Simulation summary

Compound	Space group	Theory	Remark	net magnetization [μ_B/atom]
Fe₃Pt₄Cu	P4/mmm	DFT (r2SCAN)	-	1.42
PdIn₄Bi₃Sb	P-43m	r2SCAN+rVV10	-	0.00
spinel zinc indate	Fd-3m	DFT (r2SCAN)	-	0.00
LiFeRh₂O₅	P2₁/m	r2SCAN+U	-	0.00
Zr₂Bi	I4/mmm	DFT (r2SCAN)	-	0.00
Ti₂Mn₃Sb	P-3m1	DFT (r2SCAN)	-	0.98
FeNi5Ge2	I41/amd	DFT (r2SCAN)	-	0.45
Bi₂CoSnO₆	P-1	r2SCAN+U+rVV10	-	0.00
CrNbRuSe₆	R3m	r2SCAN+rVV10	the magnetic order is undecided	0.00
LiFe₂AlSi₂	P4mm	DFT (r2SCAN)	-	0.71
WFe	Pm-3m	DFT (r2SCAN)	-	0.97
Ba₃Fe₂ZrTi₂Ge₂N₆	P4/nmm	DFT (PBEsol)	the magnetic order is undecided	0.16